{"compound": "wurtzite zinc monosulfide(10-10) surface", "space_group": "P63mc", "system": "16.2 Å thick film", "experiment": "bulk ZnS (2H, P63mc): band gap 3.91 eV (2 K, gap at Gamma)", "method": "revPBE+D3", "calculated smallest direct gap [eV]": 2.565}